First-principles data

compound & case & theory & remark & charge state stable throughout the band gap of amorphous InGa$_3$Zn$_2$O$_8$ [e] \\
\hline
O vacancy with 2 added H atoms near the amorphous HfO$_2$/amorphous InGa$_3$Zn$_2$O$_8$ interface & in the amorphous InGa$_3$Zn$_2$O$_8$, 2.5 Å away from interface 1 & r2SCAN meta-GGA & one site in one model; shallow levels aren't counted; the passivant doesn't stay bonded at the defect; includes a wider rearrangement of the stack & 4 \\
Sn on Ga's site with added H near the interface of amorphous Al2O3 on amorphous InGa3Zn2O8 & 2.2 Å into the amorphous InGa3Zn2O8 from interface 1 & r2SCAN meta-GGA & one site in one model; shallow levels aren't counted & 2 \\